Simulation summary

beta-BaV<sub>2</sub>(P<sub>2</sub>O<sub>7</sub>)<sub>2</sub>; r2SCAN+U; ρ<sub>calc</sub> 3.41 g/cm³; energy above the convex hull of competing phases -25 meV atom⁻¹
Ge<sub>4</sub>Se<sub>9</sub> (Pca2<sub>1</sub>), As<sub>Se</sub> defect; r2SCAN+rVV10, against HSE06's band edges; depth of the donor charge transition level from the CBM 1.63 eV; acceptor ionization energy ΔE<sub>A</sub> from the valence band edge 1.37 eV; deepest defect level measured from the nearest band edge 0.91 eV; defect emission peak energy 1.11 eV; classical energy barrier to non-radiative capture at the defect 1.18 eV
Cd2UO5 (C2/c), (001) surface; DFT (r2SCAN); surface energy σ 0.9 J m⁻²
Sr<sub>2</sub>PaO<sub>4</sub> (Pbam); r2SCAN+rVV10; incompressibility 106 GPa
Hg<sub>8</sub>Zn<sub>3</sub>MnTe<sub>12</sub> (P1); r2SCAN+rVV10; calculated bandgap 0.3 eV
Pt2CuAl (P4/mmm); DFT (r2SCAN); shear modulus μ 92 GPa; E-modulus 241 GPa
TiTc<sub>2</sub> (I4/mmm); DFT (r2SCAN); ρ<sub>calc</sub> 9.23 g/cm³; energy above the convex hull of competing phases 18 meV atom⁻¹; atomisation energy per atom 6.14 eV per atom; D(E<sub>F</sub>) 0.60 per eV per atom
T2-MgAl<sub>2</sub>C<sub>2</sub>(10-11) surface; DFT (r2SCAN); surface energy σ 1.6 J m⁻²
Ag<sub>7</sub>Cd(111) surface (Fm-3m); RPBE (remark: relaxed again to a volume 8% larger than its try's); S adsorption energy (RPBE) -0.327 eV
TaGe (P2<sub>1</sub>3); DFT-PBEsol; shear modulus μ 99 GPa; E-modulus 252 GPa
LiYb<sub>2</sub>Cl<sub>5</sub> (C2/c); r2SCAN+rVV10; depth of the hole polaron level 0.79 eV; E<sub>ST</sub>(h⁺) 0.38 eV; hole hopping activation energy E<sub>a</sub> 0.035 eV
Hg<sub>2</sub>Ir<sub>2</sub>O<sub>7</sub> (Fd-3m); DFT (r2SCAN); formation enthalpy -0.7 eV per atom
bismuth scandium oxide (R3c); r2SCANh; formation enthalpy -2.5 eV per atom
Rb<sub>3</sub>AuPb<sub>4</sub> (Pmmn); DFT (r2SCAN); shear modulus μ 7 GPa; E-modulus 18 GPa
Bi<sub>10</sub>Te<sub>3</sub> (R-3m); DFT (r2SCAN); formation enthalpy -0.1 eV per atom
La<sub>2</sub>TiN<sub>3</sub> (Immm); DFT (r2SCAN); maximum local moment m<sub>max</sub> 0.21 μ_B; saturation magnetization 0.00 T; energy advantage of parallel spin alignment over the best alternative arrangement -17 meV per magnetic atom
TaV2C2 (R-3m), (0001) surface; DFT (r2SCAN); work function φ 4.5 eV
GdPd<sub>3</sub>(100) surface (Pm-3m); DFT (r2SCAN); surface energy σ 1.6 J m⁻²
ScInS<sub>3</sub> (I4<sub>1</sub>/amd); r2SCAN+rVV10, without spin-orbit coupling, over all directions; CBM effective mass 0.67 m_e
Sr<sub>3</sub>Ga<sub>2</sub>O<sub>6</sub> (R-3); hybrid DFT (HSE06); calculated minimum direct energy gap 4.46 eV
Nb3Te (Pm-3n), (210) surface; r2SCAN+rVV10; work function φ 4.0 eV
Sr<sub>2</sub>TmInSe<sub>5</sub> (Cmc2<sub>1</sub>); hybrid DFT (HSE06) (remark: 4f levels left out); calculated minimum direct energy gap 2.25 eV
La<sub>2</sub>Ni<sub>2</sub>Ag (Immm); r2SCAN+rVV10; mean atomic volume 21 Å^3/atom
SrAg<sub>6</sub>Si<sub>2</sub> (P4/mmm); DFT (r2SCAN); shear modulus μ 33 GPa; E-modulus 87 GPa
calcium scandium oxide (Cmcm); DFT (r2SCAN); ρ<sub>calc</sub> 3.89 g/cm³; energy above the convex hull of competing phases 16 meV atom⁻¹; atomisation energy per atom 6.75 eV per atom [lab value: CaSc2O4 (Pnma): density = 3.89 g/cm³]
lithium scandium oxide (R-3m); DFT (r2SCAN); ρ<sub>calc</sub> 3.44 g/cm³; energy above the convex hull of competing phases 44 meV atom⁻¹; atomisation energy per atom 6.03 eV per atom
Ca3AsN (Pm-3m); hybrid DFT (HSE06); calculated minimum direct energy gap 1.50 eV; bandgap calculated with spin–orbit coupling (SOC) 1.44 eV
Y<sub>7</sub>Al<sub>24</sub>WO<sub>48</sub> (C2); DFT (r2SCAN); formation enthalpy -3.3 eV per atom
Al2SbAs (I-42d); HSE06 with spin-orbit coupling where it matters, at 300 K; hole density-of-states effective mass (HSE06) 0.53 m_e
Sr<sub>23</sub>MgHf<sub>4</sub>O<sub>32</sub> (Cmmm); DFT (r2SCAN); magnetic moment per atom 0.0 μB/atom
Pu<sub>5</sub>Ru<sub>2</sub>Pt (I4/mcm); DFT (r2SCAN); formation enthalpy -0.4 eV per atom
Tl2Pt2O7 (Fd-3m); hybrid DFT (HSE06); electron complexity factor (HSE06) 0.9; minimum eigenvalue of the electron effective mass tensor at the HSE06 level 0.47 m_e; maximum eigenvalue of the electron effective mass tensor at the HSE06 level 0.47 m_e; minimum vertical separation between the two lowest conduction bands near the CBM (HSE06) 1.44 eV; assured electron complexity factor (HSE06) 0.9; assured DOS mass m<sub>d</sub>* for electrons from HSE06 0.45 m_e